DFT results

revTPSS predicts that As₂Cu₄LiP (P4/mmm, tetragonal) has an electronic DOS in a window of about ±0.2 eV centered on the Fermi energy of 0.511 states/eV per atom. r2SCAN+rVV10 gives AsSeTeY (R3m, rhombohedral) an electronic DOS in a window of about ±0.2 eV centered on the Fermi energy of 0.335 states/eV per atom and a ⟨vF⟩ of 4.161 10⁵ m/s. DFT-PBEsol predicts that SiTa₂ (I4/mcm, tetragonal) has an electronic DOS in a window of about ±0.2 eV centered on the Fermi energy of 0.557 states/eV per atom, a directionally averaged bare plasma frequency of 3.372 eV, a Drude ħω_p (ab-plane component) of 3.088 eV, an ωp ∥ c of 3.879 eV, a (ρλ)_avg over directions of 18.28 10⁻¹⁶ Ω m² and a resistivity–mean free path product in the basal plane of 19.79 10⁻¹⁶ Ω m². DFT-PBE gives GeSi₂Ti₂Zr (Cmmm, orthorhombic) (+1.5% uniaxial strain along [100], other dimensions held) an electronic DOS in a window of about ±0.2 eV centered on the Fermi energy of 0.574 states/eV per atom, an E_strain of 1.881 meV per atom and a tension-positive uniaxial stress of 3.039 GPa. PBE+D3(BJ) predicts that WNbO4 (P-6m2) (-3% biaxial strain in the (0001) plane, other dimensions held) has an electronic DOS in a window of about ±0.2 eV centered on the Fermi energy of 0.428 states/eV per atom and an average in-plane stress (σxx + σyy)/2 (tensile > 0) of -20.88 GPa. DFT-PBEsol predicts that IrScSi₃ (I4mm, tetragonal) (on the lattice of LaIrSi3) has an electronic DOS in a window of about ±0.2 eV centered on the Fermi energy of 0.314 states/eV per atom, a directionally averaged bare plasma frequency of 3.525 eV, a Drude ħω_p (ab-plane component) of 3.520 eV, an ωp ∥ c of 3.536 eV, a (ρλ)_avg over directions of 22.28 10⁻¹⁶ Ω m² and a resistivity–mean free path product in the basal plane of 23.83 10⁻¹⁶ Ω m². rSCAN gives NbWSe2Te2 (P3m1) an electronic DOS in a window of about ±0.2 eV centered on the Fermi energy of 0.519 states/eV per atom. optB88-vdW gives LuNi2P2C (I4/mmm) an electronic DOS in a window of about ±0.2 eV centered on the Fermi energy of 0.514 states/eV per atom. WC gives AlNb₃PtTa₃ (R3, rhombohedral) (on the lattice of Nb3Mo3PtAl) an electronic DOS in a window of about ±0.2 eV centered on the Fermi energy of 1.283 states/eV per atom. DFT-PBEsol predicts that CoMnO3 (R-3) (-1.5% uniaxial strain along [0001]) has an electronic DOS in a window of about ±0.2 eV centered on the Fermi energy of 0.593 states/eV per atom, a maximum site-projected spin moment of 2.534 μB, an E_strain of 1.482 meV per atom and a tension-positive uniaxial stress of -3.116 GPa. DFT-PBEsol gives L11 CoPt an electronic DOS in a window of about ±0.2 eV centered on the Fermi energy of 1.019 states/eV per atom, a ⟨vF⟩ of 4.077 10⁵ m/s, a spin polarisation near the Fermi level of -63.89 %, an arithmetic mean of the Voigt and Reuss shear moduli of 127.0 GPa, an E_VRH of 326.9 GPa and a maximum site-projected spin moment of 1.895 μB. In the lab, CoPt (CuAuI type, P4/mmm) shows an ordered moment of 1.6 μB (for Co, ordered). In the lab, CoPt (phase not stated) shows a Young's modulus of 196.13 GPa (tempered after quenching, partly ordered). DFT-r2SCAN gives AlMgRh₂ (Fm3̄m, cubic) an electronic DOS in a window of about ±0.2 eV centered on the Fermi energy of 0.263 states/eV per atom and a ⟨vF⟩ of 8.826 10⁵ m/s.